Calculated properties

Calculations on Au6MgAl (space group Fm-3m) with mBEEF yield a volume per atom of 16.4 Å³ per atom.
Calculations on YNiGa (space group P-6m2) with optB86b-vdW yield a DOS within ~0.2 eV of EF of 0.775 states/eV per atom and a mean Fermi velocity ⟨vF⟩ of 4.360 10⁵ m/s.
With DFT-HSE06, we obtain for Ga4Al3PAs6 (space group R3m) (+1.5% [0001] uniaxial strain) a volume per atom of 22.8 Å³ per atom.
Calculations on K2Li2PbO4 (space group C2/m) with MACE-MPA-0 (machine-learned potential) yield a lowest q = 0 optical phonon frequency ν_opt (minus sign if imaginary) of 59.85 cm-1.